{"formula": "freestanding ZrO2 membrane with (001) faces and 6 cation layers, derived from the monoclinic P21/c polymorph", "case": "p(2×1), clean surfaces, 1 substitutional Ta at Zr sites with 1 N at O sites per 54 Å² cell, dopants in the surface cation layer", "xc": "r2SCAN on r2SCAN+rVV10 geometries", "remark": "not checked against measurements", "solution energy (taking up monoclinic TaON and giving off monoclinic ZrO2) [eV per Ta]": -0.138, "change on doping in the vacuum-level step (face near the dopants minus far face) [eV]": -0.26}